Calculated properties

Compound	Symmetry	Functional	Result	experimental value
CuRuScTe	F-43m	r2SCAN+rVV10	volumetric mass density 8.56 g cm⁻³; signed distance to the hull of all other phases (positive above) 507 meV per atom; cohesive energy E<sub>c</sub> 4.59 eV per atom; density of states at the Fermi energy 0.32 per eV per atom	-
PbPt<sub>3</sub>Sn<sub>5</sub>	P4/nmm	r2SCAN	volumetric mass density 11.03 g cm⁻³; signed distance to the hull of all other phases (positive above) 25 meV per atom; cohesive energy E<sub>c</sub> 4.42 eV per atom; density of states at the Fermi energy 0.33 per eV per atom	-
Sb<sub>2</sub>V	I4/mcm	r2SCAN	volumetric mass density 7.62 g cm⁻³; signed distance to the hull of all other phases (positive above) 105 meV per atom; cohesive energy E<sub>c</sub> 3.34 eV per atom; density of states at the Fermi energy 0.46 per eV per atom	-
Al<sub>6</sub>C<sub>5</sub>	C2/m	r2SCAN	volumetric mass density 3.02 g cm⁻³; cohesive energy E<sub>c</sub> 5.50 eV per atom	-
GeNa<sub>2</sub>O<sub>6</sub>Te	R3	r2SCAN	volumetric mass density 4.74 g cm⁻³; signed distance to the hull of all other phases (positive above) -44 meV per atom; cohesive energy E<sub>c</sub> 4.22 eV per atom	-
O<sub>2</sub>Sn<sub>3</sub>Sr<sub>9</sub>	P-3m1	r2SCAN	volumetric mass density 4.57 g cm⁻³; signed distance to the hull of all other phases (positive above) 49 meV per atom; cohesive energy E<sub>c</sub> 3.58 eV per atom	-
CaGeMn<sub>2</sub>Na<sub>2</sub>O<sub>12</sub>V<sub>2</sub>	I4<sub>1</sub>/acd	r2SCAN	volumetric mass density 4.02 g cm⁻³; cohesive energy E<sub>c</sub> 5.33 eV per atom	-
Mn<sub>3</sub>O<sub>12</sub>Ra<sub>2</sub>Rb<sub>2</sub>Te	P-3m1	r2SCAN+U	volumetric mass density 6.00 g cm⁻³; signed distance to the hull of all other phases (positive above) 25 meV per atom	-
Rh	P4132	r2SCAN	volumetric mass density 12.09 g cm⁻³; signed distance to the hull of all other phases (positive above) 189 meV per atom; cohesive energy E<sub>c</sub> 5.25 eV per atom; density of states at the Fermi energy 1.70 per eV per atom	Rh (Fm-3m): cohesive energy 5.76 eV per atom (heat of sublimation); Rh (fcc, Fm-3m): density 12.4 g/cm³ (293 K)
CdBeTe2	Pna21	r2SCAN+rVV10	volumetric mass density 5.63 g cm⁻³; signed distance to the hull of all other phases (positive above) 18 meV per atom; cohesive energy E<sub>c</sub> 3.03 eV per atom	-
InIrMg<sub>2</sub>O<sub>8</sub>Te	C2	r2SCAN	volumetric mass density 6.50 g cm⁻³; signed distance to the hull of all other phases (positive above) 116 meV per atom; cohesive energy E<sub>c</sub> 4.65 eV per atom	-
zincblende CdSe	-	r2SCAN	volumetric mass density 5.52 g cm⁻³; signed distance to the hull of all other phases (positive above) -417 meV per atom; cohesive energy E<sub>c</sub> 2.57 eV per atom	density 5.674 g/cm³ (sphalerite); CdSe (P63mc): cohesive energy 484 kJ/mol (heats of formation)